Computed values

Compound & Symmetry & Theory & Result \\
\hline
CaGa2O2Se2 & P-3m1 & r²SCAN+rVV10 & hole effective mass in the heaviest direction 3.48 m_e; splitting between the top two valence bands at the VBM 0.00 eV; minimum CB to CB+1 separation ΔE_min around the CBM 0.78 eV; closest approach in energy of the top valence band to the next lower band around the VBM 0.00 eV; mean in-plane effective mass of holes mh* 0.62 m_e \\
Cs2PtS2 & #71 & r²SCAN & pressure coefficient of the mean refractive index 20.84 10⁻³ per GPa; maximum stress-optic constant C 21.94 per TPa; maximum acousto-optic figure of merit M2 for longitudinal waves 39.76 10⁻¹⁵ s³/kg; maximum n⁷p²/(ρv) for Brillouin scattering 800.2 10⁻⁹ m² s/kg \\
CaNi4B & P6/mmm & r²SCAN, from the optical spectrum & conduction-electron plasma energy 3.19 eV \\
BiCl3 (bismuth(III) chloride) & #155 & r²SCAN+D4 & net spin moment 0.00 μB/atom \\
RaPbF4 & #8 & HSE06 & net spin moment 0.00 μB/atom \\
CaZnSi & F-43m & r²SCAN & net spin moment 0.00 μB/atom \\
NbOI3 (niobium(V) oxytriiodide) & #5 & r²SCAN+rVV10 & V/N 31.3 Å3/atom \\
KCu2Hg4 & #123 & r²SCAN+rVV10 & V/N 23.8 Å3/atom \\